{"compound": "tetragonal NaScTe2", "space_group": "I41/amd, No. 141", "method": "r2SCAN", "remark": "without LO-TO splitting", "maximum zone-center phonon frequency (no LO-TO splitting) [cm^-1]": 207}